DFT results

At the r2SCAN meta-GGA level, silicon incorporated on the aluminum sublattice at the Σ5 (210) symmetric tilt grain boundary about [001] in CsCl-type RuAl (0.84 solute atoms per nm²) (remark: not checked against measurements) shows a segregation energy from the same sort of site in bulk RuAl (negative if bound) (most stable site) of -0.39 eV.